{"formula": "BaAg₂(11-20)", "sg": "P6/mmm, No. 191", "case": "film 9.6 angstroms in thickness", "xc": "r2SCAN", "surface formation energy [J m⁻²]": 0.67}